First-principles data

crystal	case	functional	remark	reactant complex energy with respect to the isolated molecule and the empty glass [eV]
amorphous InGaZnO4	reaction Ga-O + H2 → Ga-H + H-O of one molecule with one Ga-O bond, at one 2.11 Å bond picked as typical, with the attacked Ga bonded to 5 O, and the leaving O to 1 Zn, 2 In and 1 Ga at angles of 98°, 110° and 139° to the bond	r²SCAN+rVV10	not checked against measurements; a learned potential made the glass; the search is unsure in glasses with a metal	0.33